Simulation summary

Q: What does rigid-ion Morse (force field) give for ordered Ge0.75Si0.25O2 (R-3)?
A: The cell volume per atom is 8.7 A^3/atom.